With r2SCAN, we obtain for ScIrIn₂ (Cmcm, orthorhombic) a mean Bader charge (Sc) of 1.60 e, a mean Bader charge (Ir) of -1.79 e and a mean Bader charge (In) of 0.10 e.
Calculations on Rb2AgSbS4 (P21/c) with r2SCAN+rVV10 yield a mean Bader charge (Rb) of 0.83 e, a mean Bader charge (Ag) of 0.39 e, a mean Bader charge (Sb) of 1.64 e and a mean Bader charge (S) of -0.92 e.
Calculations on KCdBr2F (P21/m) with r2SCAN+rVV10 yield a mean Bader charge (K) of 0.88 e, a mean Bader charge (Cd) of 1.17 e, a mean Bader charge (Br) of -0.61 e and a mean Bader charge (F) of -0.82 e.
Calculations on Ca2YPd3 (Cmmm) with r2SCAN yield a mean Bader charge (Ca) of 1.33 e, a mean Bader charge (Y) of 1.66 e and a mean Bader charge (Pd) of -1.44 e.
With r2SCAN, we obtain for CaYPt₂P₂ (P3̄m1, trigonal) a mean Bader charge (Ca) of 1.47 e, a mean Bader charge (Y) of 1.90 e, a mean Bader charge (Pt) of -1.03 e and a mean Bader charge (P) of -0.66 e.
Calculations on C₁₆H₁₄F₂N₂O₂ (P1̄, triclinic) with r2SCAN+rVV10 yield a mean Bader charge (C) of 0.30 e, a mean Bader charge (H) of 0.13 e, a mean Bader charge (O) of -1.25 e, a mean Bader charge (N) of -1.34 e and a mean Bader charge (F) of -0.67 e.
Calculations on KPaNb₂O₈ (P3̄m1, trigonal) with r2SCAN yield a mean Bader charge (K) of 0.89 e, a mean Bader charge (Pa) of 3.08 e, a mean Bader charge (Nb) of 2.71 e and a mean Bader charge (O) of -1.17 e.
With r2SCAN, we obtain for chrysoberyl (beryllium aluminium oxide) a mean Bader charge (Be) of 1.75 e, a mean Bader charge (Al) of 2.59 e and a mean Bader charge (O) of -1.73 e.